compound  space group  system  expt.  method  result
Sr₄Bi₂N  I4/mmm  -  -  r²SCAN+rVV10  NN Sr–N separation 2.55 angstrom; NN Sr–Bi separation 3.42 angstrom
Ca₂Pt₄Sn₃  Cmce  -  -  DFT (r2SCAN)  DOS at E_F with SOC 0.44 per eV per atom
Nb₃NiAl₃Ge₂  P-62m  -  -  DFT (r2SCAN)  resistivity–mean free path product along the worst axis 45.6 ×10⁻¹⁶ Ω m²
PdGeS₃  C2/m  -  -  hybrid DFT (HSE06)  calculated electronic band gap 2.22 eV
Fe₄Ni₁₅Ru  P4/mmm  -  -  DFT (r2SCAN)  DOS(E_F) 0.68 per eV per atom
melilite-type Ba₂FeGe₂O₇  -  -  -  r²SCAN+U  shear modulus 32.5 GPa; Young's modulus E 86.0 GPa; lateral contraction ratio ν 0.32; density 4.90 g cm⁻³; K 80.0 GPa; A_U 0.06
GdCu3Mn4O12  Im-3  -  -  r²SCAN+U  wavelength of the reflectance dip 580 nm; minimum reflectance of the dip 21 %
Li₄MgBr₆  Cc  -  -  r²SCAN+rVV10  NN Li–Br separation 2.45 angstrom; NN Mg–Br separation 2.47 angstrom
RbPaVO4  Imma  -  -  r²SCAN+U  m_e* 12.00 m_0
YAuIn₂  P4/mmm  -  -  DFT (r2SCAN)  DOS at E_F with SOC 0.44 per eV per atom
YScAu  P-62m  -  -  DFT (r2SCAN)  plasma energy 1.87 eV; Fermi velocity v_F (rms) 2.33 ×10⁵ m/s; electrical resistivity times electron MFP 35.4 ×10⁻¹⁶ Ω m²; smallest principal plasma frequency 1.54 eV; largest principal plasma frequency 2.01 eV; ρ_0λ along the best axis 30.7 ×10⁻¹⁶ Ω m²
Ca₄CuGa  I422  -  -  DFT (r2SCAN)  size of the Cu NMR quadrupolar coupling C_Q 9.25 MHz; highest-frequency Cu NQR line 4.62 MHz; V_zz(Ga) 5.46 ×10²¹ V/m²; (V_xx − V_yy)/V_zz at the Ga site 0.00; size of the Ga NMR quadrupolar coupling C_Q 22.6 MHz; highest-frequency Ga NQR line 11.3 MHz
Cs₃La₃PuO₈  R-3m  -  -  r²SCAN+U  mean atomic volume 22.1 Å³/atom
C₁₃H₁₅NO₅  P-1  -  -  r²SCAN+rVV10  number of electrons in occupied 2p states per N atom 3.4; nitrogen 2p band centre (filled states only, valence band top at zero) -7.10 eV
Rb₂CoPu₃O₁₂  P-1  -  -  r²SCAN+U  number of electrons in occupied 4p states per Rb atom 6.0; rubidium 4p band centre (filled states only, valence band top at zero) -9.17 eV; number of electrons in occupied 3d states per Co atom 6.7; cobalt 3d band centre (filled states only, valence band top at zero) -4.71 eV; number of electrons in occupied 6d states per Pu atom 1.5; plutonium 6d band centre (filled states only, valence band top at zero) -3.73 eV
LiY₂NbO₆  P2₁/c  -  -  DFT (r2SCAN)  m_e* 1.40 m_0
RbTlGeSe₂S  C2/m  -  -  r²SCAN+rVV10  effective hole mass parallel to b 0.51 m_0; effective mass of holes at 4° to the a-axis 1.7 m_0; valence-band hole effective mass at an angle of 4° to the reciprocal axis c* 5.7 m_0
MgMn2Se3  Immm  -  -  DFT (r2SCAN)  shear modulus 42.6 GPa; Young's modulus E 106 GPa; lateral contraction ratio ν 0.25; density 5.09 g cm⁻³; K 70.4 GPa; A_U 0.00
CaPtP  I4₁md  -  -  DFT (r2SCAN)  resistivity–mean free path product along the worst axis 47.9 ×10⁻¹⁶ Ω m²
AgVBr4  C2/c  -  -  r²SCAN+U+rVV10  E_above_hull 40 meV per atom; density 4.98 g cm⁻³
CaBi₂O₅  P2₁/c  -  -  DFT (r2SCAN)  m_e* (DOS) 4.1 m_0; effective density of states in the conduction band at 300 K 2.1e+20 cm⁻³; gap to the next-higher conduction band 0.06 eV; hole effective mass m_h* 2.7 m_0; DOS effective mass m*_DOS (holes) 5.4 m_0; effective valence band density of states (300 K) 3.1e+20 cm⁻³
SrPt₂CuGa  I-4m2  -  -  DFT (r2SCAN)  reflectivity (450 nm) 50 %; reflectivity (550 nm) 50 %; reflectivity (633 nm) 50 %; reflectivity (650 nm) 50 %
Y3Mg3Rh2Au  P-62m  -  -  DFT (r2SCAN)  wavelength of the reflectance dip 400 nm; minimum reflectance of the dip 54 %
MgRhIrZn  F-43m  193Ir Mössbauer spectrum  -  DFT (r2SCAN)  δ_IS (Ir, rel. to Ir metal) -0.62 mm/s; Mössbauer quadrupole splitting of iridium 0.00 mm/s
LaCoNi₄  Cmmm  -  LaCoNi4 (CaCu5 type, P6/mmm): formation enthalpy = -147.3 kJ/mol (298 K)  DFT (r2SCAN)  E_form -0.17 eV atom⁻¹
Zr4ZnGeC2  P-6m2  -  -  DFT (r2SCAN)  size of the Ge NMR quadrupolar coupling C_Q 107 MHz; highest-frequency Ge NQR line 17.8 MHz; V_zz(C) 0.09 ×10²¹ V/m²; (V_xx − V_yy)/V_zz at the C site 0.00
Y₆Pd₁₃Ga₄  Im-3m  -  -  DFT (r2SCAN)  avg. Bader vol. (Y) 15.3 Å^3; avg. Bader vol. (Pd) 20.7 Å^3; avg. Bader vol. (Ga) 16.1 Å^3
CoTiTeO₆  P-31c  -  -  r²SCAN+U  ratio of bulk to shear moduli (K/G) 2.26; longitudinal acoustic velocity 6.48 km/s; transverse elastic wave velocity v_t 3.42 km/s; Debye velocity 3.82 km/s; Debye temperature 509 K; lower limit of lattice thermal conductivity 1.5 W/mK
Na₃Mg₂SbS₆  C2/m  -  -  DFT (r2SCAN)  VB1–VB2 splitting 0.00 eV
SrCaMgBi₂  Cmc2₁  -  -  r²SCAN+rVV10  effective mass of electrons along the crystallographic a axis 0.13 m_0; c-axis electron effective mass 0.70 m_0; effective electron mass in the b direction 0.83 m_0
Ba₂Pd₆AuGe  C2/m  -  -  DFT (r2SCAN)  number of electrons in occupied 4s states per Ge atom 1.5; DOS-weighted average of E − E_F over occupied Ge 4s states -9.17 eV; number of electrons in occupied 4p states per Ge atom 2.8; DOS-weighted average of E − E_F over occupied Ge 4p states -3.44 eV
Ba₂(CN₂)F₂  P-3m1  -  -  r²SCAN shifted to the HSE06 gap  energy at which direct absorption first reaches 1 per micrometre 5.51 eV; calculated absorption threshold measured from the band-gap energy 0.82 eV; energy at which direct absorption first reaches 10 per micrometre 5.64 eV; direct-transition absorption coefficient α(589 nm) 0.00 per μm; theoretical maximum power conversion efficiency of a 0.5 μm thick solar cell from direct absorption 0.0 %